Simulation summary

formula & symmetry & case & theory & remark & work function [eV] \\
\hline
BaGeAs(11-20) surface & P-6m2 & 13.7 Å slab & r²SCAN+SOC & - & 3.32 \\
TaNb5Mo6 & Immm & (001) surface, 13.5 Å film & vdW-DF3-opt1 & - & 4.68 \\
Cu$_{2}$Ag$_{3}$(110) surface & P4/mmm & 8.0 Å slab & PBEsol & - & 4.50 \\
SnSi3CGe3 & R3m & (11-20) surface, 5.7 Å film & LDA & - & 4.96 \\
GaZn$_{3}$La$_{4}$(11-20) surface & R-3m & 7.8 Å slab & r2SCAN & doubtful: the cell's symmetry or starting geometry may have kept it from a lower structure & 3.11 \\
IrCoNi2Al4 & I4mm & (100) surface, 10.0 Å film & BEEF-vdW & - & 5.05 \\
RuW$_{2}$Ta$_{3}$(110) surface & P4/mmm & 6.8 Å slab & r²SCAN+SOC & - & 4.75 \\
Co$_{3}$FeSc$_{4}$(100) surface & I4/mmm & 8.7 Å slab & r²SCAN+rVV10 & - & 4.17 \\
TiV6Mo5 & Cmmm & (010) surface, 6.5 Å film & PBEsol & - & 4.82 \\
Ti5Ni3 & P4/mmm & (110) surface, 8.4 Å film & LDA & - & 3.93 \\
FePtO$_{2}$ & - & (11-20) film, ≈8-Å-thick layer with the outermost Fe substituted by Co, indices in the ordered crystal's lattice basis & HSE03 & doubtful: this k-mesh is coarse for a metal & 4.70 \\
Zn$_{3}$Pt(100) surface & Pmmn & 4.4 Å slab & r²SCAN+SOC & - & 4.48 \\
Cu$_{2}$AgMg$_{3}$(110) surface & P4/mmm & 4.4 Å slab & r²SCAN+SOC & - & 3.73 \\
Ag$_{3}$Au$_{4}$Pd & - & (100) film, ~10 Å thick ({110} of the parent tetragonal lattice), outermost Ag replaced by Cu & optB88-vdW & - & 5.27 \\
PtCaP(11-20) surface & P-6m2 & 4.0 Å slab & vdW-DF & - & 3.67 \\
Al$_{4}$MgSr(10-10) surface & P6/mmm & 12.0 Å slab & optB88-vdW & - & 4.35 \\